crystal	space group	case	functional	result
MgHf2Ir3 (1 0 1)	P4/mmm, no. 123	9.0 Å slab	r²SCAN	mean nearest-neighbour (NN) spacing 2.645 angstrom; film thickness (nucleus to nucleus) 7.707 angstrom; smallest interatomic separation 2.551 angstrom
La3CoGa3Sn2 (10-10)	P-62m, no. 189	12.8 Å slab	r²SCAN	mean nearest-neighbour (NN) spacing 2.691 angstrom; film thickness (nucleus to nucleus) 11.09 angstrom; smallest interatomic separation 2.512 angstrom
La2CuSi	R3m	(11-20) surface, 6.3 Å film	r²SCAN	mean nearest-neighbour (NN) spacing 2.676 angstrom; film thickness (nucleus to nucleus) 4.723 angstrom; smallest interatomic separation 2.381 angstrom
KHg2AlS4	I222	(010) surface, 11.2 Å film	HSE	mean nearest-neighbour (NN) spacing 2.432 angstrom; film thickness (nucleus to nucleus) 10.33 angstrom; smallest interatomic separation 2.271 angstrom
In8Te5SeS2	-	ultrathin sheet	r²SCAN	mean nearest-neighbour (NN) spacing 2.684 angstrom; z_max − z_min of the atomic positions 5.710 angstrom; lattice parameter along the a axis 8.376 angstrom; lattice parameter b 14.46 angstrom; average bond length from Se to its 3 closest atoms 2.659 angstrom; average bond length from Te to its 3 closest atoms 2.836 angstrom
Ru2Si	Pnma	(010) surface, 4.0 Å film	r²SCAN	mean nearest-neighbour (NN) spacing 2.415 angstrom; film thickness (nucleus to nucleus) 2.360 angstrom; smallest interatomic separation 2.346 angstrom
PdSnSe2	R-3m	(11-20) surface, 5.9 Å film	r²SCAN	mean nearest-neighbour (NN) spacing 2.599 angstrom; film thickness (nucleus to nucleus) 4.295 angstrom; smallest interatomic separation 2.527 angstrom
NbNiSi (0 0 1)	Pnma, no. 62	7.0 Å slab	r²SCAN	mean nearest-neighbour (NN) spacing 2.392 angstrom; film thickness (nucleus to nucleus) 5.680 angstrom; smallest interatomic separation 2.266 angstrom